Computed values

formula & space group & case & functional & remark & result \\
\hline
tetragonal strontium titanium trioxide & I4/mcm, no. 140 & diffusion of interstitial cobalt, q = +2, unpaired electrons: 1 & HSE & The search reached its limit of time before it had tried every likely hop, so a lower path is likelier than usual; If the spin changes on the way, to 3 unpaired electrons, the barrier in r2SCAN could be as low as 1.56 eV; If the spin changes on the way, to 3 unpaired electrons, the barrier in HSE06 could be as low as 1.48 eV & E_m (3D) 1.88 eV \\
GaN & - & Mg migration by the vacancy mechanism, wurtzite, on Ga's site, paired with a vacancy of Ga, charge -4 & HSE & The guest and the vacancy have formal charges of one sign, so they may repel, and be kept together only by the definition; this method missed its lab check & (0 0 1) in-plane migration barrier 2.29 eV \\
3C-carborundum & - & diffusion of silicon-site phosphorus via silicon vacancies, q = 0, unpaired electrons: 1 & RPA+ on HSE06's orbitals & The program warned of lost_moment; this method missed its lab check & E_m (3D) 5.14 eV \\
zircon-type ZrSiO4 & I4_1/amd, no. 141 & diffusion of interstitial boron, q = -1 & r²SCAN & - & E_m (3D) 1.17 eV \\
diamond-cubic germanium & - & diffusion of interstitial sulfur, q = 0 & HSE & - & E_m (3D) 1.57 eV \\
La2O3 & P-3m1 & Cl migration by the vacancy mechanism, hexagonal, on O's site, paired with a vacancy of O, charge +3 & HSE & The guest and the vacancy have formal charges of one sign, so they may repel, and be kept together only by the definition; In r2SCAN a form with the empty site further from the guest, or the host further rearranged, lies up to 0.2 eV below the lowest compact form & energy barrier for migration within the (0 0 1) plane 0.93 eV \\
zinc-blende gallium monoarsenide & F-43m, no. 216 & diffusion of interstitial lanthanum, q = +3 & r²SCAN & - & E_m (3D) 1.29 eV \\
SnO2 & P42/mnm & Ta migration by the interstitial mechanism, rutile, charge +5 & r²SCAN & r2SCAN's barrier changed by -0.42 eV from the smaller supercell to the larger, so it may not be converged in the cell's size; The lowest form's or the saddle's largest moves, in the smaller cell and then in HSE06, add up to over 0.8 Å, so HSE06's value is less sure & barrier to migration in the [1 0 0] direction 1.14 eV; upper limit of the migration energy within the (0 0 1) plane 1.39 eV; upper-bound migration barrier for 3D percolation 1.77 eV \\
zinc-blende ZnS & F-43m, no. 216 & diffusion of interstitial nitrogen, q = -1 & HSE & - & E_m (3D) 1.66 eV \\
Cr5B3 & I4/mcm, no. 140 & chromium diffusion via vacancies, path: the easiest & r²SCAN on a learned potential's paths & - & diffusion energy barrier 2.44 eV \\
fcc aluminium & Fm-3m, no. 225 & diffusion of interstitial nitrogen & r²SCAN & - & E_m (3D) 1.05 eV \\
rhombohedral yttrium oxide fluoride & R-3m, no. 166 & diffusion of interstitial molybdenum, q = +2 & r²SCAN & In r2SCAN the search met a form with two or more host atoms on other elements' sites, 3.9 eV under the path's top; The program warned of excitonic_instability at the lowest form or on the highest hop, so an electronic state may not be the lowest & energy barrier for migration within the (0 0 1) plane 4.95 eV; upper-bound migration barrier for 3D percolation 6.09 eV \\
TiO2 & - & He migration by the interstitial mechanism, anatase, charge 0 & RPA+ on r²SCAN's orbitals & this method missed its lab check & E_m (3D) 0.21 eV \\
diamond-cubic elemental silicon & - & diffusion of interstitial titanium, q = +1, unpaired electrons: 3 & RPA+ on r²SCAN's orbitals & - & E_m (3D) 1.99 eV \\
zinc-blende aluminium arsenide & - & diffusion of interstitial hydrogen, q = -1 & RPA+ on HSE06's orbitals & - & E_m (3D) 1.31 eV \\
corundum aluminum(III) oxide & - & oxygen diffusion via vacancies, q = +2 & r²SCAN & not checked against measurements & migration barrier for the second-shortest hop (2.62 Å) 1.88 eV \\
zircon-type hafnium(IV) silicate & - & diffusion of interstitial phosphorus, q = -1 & r²SCAN & this method missed its lab check & ΔE_m ([0 0 1] direction) 0.94 eV \\
Zn4SeS3 & P-43m & Zn migration by the interstitial mechanism, charge: 2, path: the easiest & HSE06 on a learned potential's paths & - & diffusion energy barrier 0.56 eV \\
C & Fd-3m & V migration by the interstitial mechanism, diamond-cubic, charge +1 & HSE & - & E_m (3D) 2.99 eV \\
bixbyite yttrium sesquioxide & Ia-3, no. 206 & diffusion of interstitial vanadium, q = +2, unpaired electrons: 3 & r²SCAN & - & E_m (3D) 2.34 eV \\
zinc-blende indium monophosphide & - & diffusion of interstitial antimony, q = +3 & RPA+ on r²SCAN's orbitals & - & E_m (3D) 0.77 eV \\
polar orthorhombic hafnium(IV) oxide & - & diffusion of interstitial zirconium, q = +2, unpaired electrons: 2 & HSE & The search reached its limit of time before it had tried every likely hop, so a lower path is likelier than usual; r2SCAN's barrier changed by +0.51 eV from the smaller supercell to the larger, so it may not be converged in the cell's size; If the spin changes on the way, to 0 unpaired electrons, the barrier in r2SCAN could be as low as 2.00 eV; If the spin changes on the way, to 0 unpaired electrons, the barrier in HSE06 could be as low as 2.05 eV; r2SCAN's value in the smaller cell, where this and the later corrections are taken, differs from the larger cell's by 0.40 eV; this method missed its lab check & (0 1 0) in-plane migration barrier 2.84 eV \\
Zr3N4 & Pnma & N migration by the vacancy mechanism, charge: -3, path: the easiest & r²SCAN on a learned potential's paths & - & diffusion energy barrier 1.62 eV \\
fcc iridium & Fm-3m, no. 225 & diffusion of iridium-site rhenium via iridium vacancies & r²SCAN & - & E_m (3D) 3.50 eV; highest transition-state energy among solute hops 3.50 eV; diffusivity activation energy E_A 5.13 eV; energy of vacancy formation 1.58 eV; vacancy–solute binding energy (positive values indicate attraction) -0.05 eV \\
bixbyite diindium trioxide & Ia-3, no. 206 & diffusion of indium-site lanthanum via indium vacancies, q = -3 & r²SCAN & - & E_m (3D) 2.43 eV; highest transition-state energy among solute hops 1.65 eV \\
zinc-blende ZnSe & F-43m, no. 216 & diffusion of interstitial lanthanum, q = +3 & r²SCAN & - & E_m (3D) 0.56 eV \\
SiGe & - & Zr migration by the interstitial mechanism, ordered zinc-blende, charge 0, unpaired electrons: 2 & RPA+ on r²SCAN's orbitals & r2SCAN's gap at that k-point is only 0.45 eV in one structure, and the RPA is unsure at small gaps & E_m (3D) 2.16 eV \\
zinc-blende cadmium(II) telluride & - & diffusion of interstitial magnesium, q = +2 & r²SCAN & this method missed its lab check & E_m (3D) 0.60 eV \\
ZnO & P63mc & Be migration by the interstitial mechanism, wurtzite, charge +2 & r²SCAN & - & energy barrier for migration within the (0 0 1) plane 0.73 eV; upper-bound migration barrier for 3D percolation 0.96 eV \\
Ba5Ta4O15 & P-3m1, no. 164 & barium diffusion via vacancies, ion charge: 2, path: the easiest & r²SCAN on a learned potential's paths & - & diffusion energy barrier 1.44 eV \\
wurtzite aluminium nitride & - & diffusion of nitrogen-site oxygen via nitrogen vacancies, q = +2 & HSE & The guest and the vacancy have formal charges of one sign, so they may repel, and be kept together only by the definition; this method missed its lab check & (0 0 1) in-plane migration barrier 4.61 eV \\
Sb4Te3 & R-3m, no. 166 & antimony diffusion via vacancies, path: the easiest & r²SCAN+rVV10 on a learned potential's paths & - & diffusion energy barrier 1.30 eV \\